Computed values

| crystal | space group | case | theory | result | expt. |
|---|---|---|---|---|---|
| scheelite-type BaMoO₄ | #88 | - | vdW-DF3-opt1 | theoretical widest gap near the Fermi level 4.005 eV; theoretical gap between filled and empty levels 4.005 eV | optical gap = 4.3 eV (scheelite, powder, solid-state synthesis at 900 C, crystallite size 154 nm, UV-Vis absorption) |
| Cu3 K1 Se2 | #12 | V_{Se}⁰ (6-fold site), 36-atom cell | rVV10 | theoretical widest gap near the Fermi level 0.568 eV; theoretical gap between filled and empty levels 0.568 eV | - |
| chalcopyrite CuGaTe₂ | #122 | Li_{Cu}, 1 in 8 | r2SCANh | theoretical widest gap near the Fermi level 1.445 eV; theoretical gap between filled and empty levels 1.445 eV | undoped CuGaTe2 (chalcopyrite, I-42d): band gap = 1.18 eV |
| 1T-PtS₂ | #164 | Ni_{Pt}, 1 in 9 | hybrid DFT (HSE06) | theoretical widest gap near the Fermi level 0.912 eV; theoretical gap between filled and empty levels 0.912 eV | undoped PtS2 (P-3m1): band gap = 0.95 eV |
| I1 Sc1 Te1 | - | two-dimensional crystal | DFT (r2SCAN) | theoretical widest gap near the Fermi level 1.176 eV; theoretical gap between filled and empty levels 1.176 eV | - |
| Cd1 S2 Se4 Zn5 | #156 | - | TASK | theoretical widest gap near the Fermi level 2.768 eV; theoretical gap between filled and empty levels 2.768 eV | - |
| Al4 As6 Ga1 In1 | #6 | B_{Al} (site 2 of 4), 1 in 16 | hybrid DFT (HSE06) | theoretical widest gap near the Fermi level 1.793 eV; theoretical gap between filled and empty levels 1.793 eV | - |
| Ba3 N2 Ni1 O1 | #123 | Baᵢ⁰, 28-atom cell | hybrid DFT (HSE06) | theoretical widest gap near the Fermi level 0.961 eV; theoretical gap between filled and empty levels 0.961 eV; net spin moment of the cell 6 μB; largest spin moment on one atom 1.240 μB | - |